| Compound | Space group | System | Functional | Mass per unit volume [g cm⁻³] | Mean nearest-neighbour (NN) spacing [Å] |
|---|---|---|---|---|---|
| K₄NiO₄ | No. 12 | ↑↓↑↓ spin stacking of (110) planes | DFT-r2SCAN | 2.939 | 2.188 |